Simulation summary

## CaCo(PO4)2 (C2/m)
r²SCAN+U results
remark: metallic, and in good metals electrons carry most of the heat
bulk modulus divided by modulus of rigidity: 1.69
longitudinal speed of sound: 5.81 km s⁻¹
S-wave velocity VS: 3.34 km s⁻¹
vm: 3.71 km s⁻¹
ΘD: 483 K
minimum lattice thermal conductivity κ_min: 1.3 W/(m·K)

## C22H16F6O2S2 (P-1)
r²SCAN+rVV10 results
bulk modulus divided by modulus of rigidity: 2.70
longitudinal speed of sound: 3.28 km s⁻¹
S-wave velocity VS: 1.64 km s⁻¹
vm: 1.83 km s⁻¹
ΘD: 251 K
minimum lattice thermal conductivity κ_min: 0.77 W/(m·K)